Q: What does ωB97M-V/SMD//B3LYP-D4 give for the TS2 structure on the B–O cleavage pathway of B(OH)$_{2}$-OB(OH)$_{2}$ (a molecular model of B$_{2}$O$_{3}$) reacting with HF in water (3 further explicit waters, etchant at 1 mol/L, associative path; at this point: H transfer)?
A: The Wiberg bond index of the B–O bond to the leaving group is 0.58, the partial charge on the central B from IAO population analysis is 0.98 e and the q$_{IAO}$(leaving O) is -0.66 e.

Task: estimate the ωB97M-V/SMD//B3LYP-D4 result for the third transition state in the aqueous cleavage of the B-O bond of B(OH)2-OSi(OH)3 (a cluster model of borosilicate glass) by HF with acetic acid (3 further explicit waters, etchant at 1 mol/L, its parts already together, associative path; at this point: 2 H transfers).
Answer: Wiberg bond index of the B–O bond to the leaving group 0.61, partial charge on the central B from IAO population analysis 0.97 e and q$_{IAO}$(leaving O) -0.81 e

Q: What does ωB97M-V/SMD//B3LYP-D4 give for B(OH)F–OSi(OH)$_{3}$ in an aqueous environment (before any attack on the bond shown by the dash)?
A: The Wiberg bond index of the B–O bond to the leaving group is 0.97, the partial charge on the central B from IAO population analysis is 1.08 e, the q$_{IAO}$(leaving O) is -0.88 e, the energy of the highest occupied molecular orbital is -11.726 eV and the lowest unoccupied MO energy (orbital may be spatially diffuse) is 0.464 eV.

Q: What does ωB97M-V/SMD//B3LYP-D4 give for the first transition state in the aqueous cleavage of the B-O bond of [BF(OH)2-OH]⁻ by HF (3 further explicit waters, etchant at 1 mol/L, dissociative path; at this point: B-O breaks)?
A: The Wiberg bond index of the B–O bond to the leaving group is 0.29, the partial charge on the central B from IAO population analysis is 0.98 e and the q$_{IAO}$(leaving O) is -0.70 e.

Q: What does ωB97M-V/SMD//B3LYP-D4 give for the second TS of hydrolytic B–O bond scission by H2O in aqueous B(OH)$_{2}$-OB(OH)$_{2}$ (a molecular model of B$_{2}$O$_{3}$) (3 further explicit waters, in pure water, associative path; at this point: H transfer)?
A: The Wiberg bond index of the B–O bond to the leaving group is 0.72, the partial charge on the central B from IAO population analysis is 0.91 e and the q$_{IAO}$(leaving O) is -0.75 e.